Simulation summary

With MACE-MPA-0 (machine-learned potential), we obtain for ZrTaC₂ in R3̄m, No. 166 (+2% uniaxial strain along [0001]) an energy relative to the unstrained structure of 7.411 meV atom⁻¹ and a σ_uniaxial (tensile > 0) of 9.793 GPa.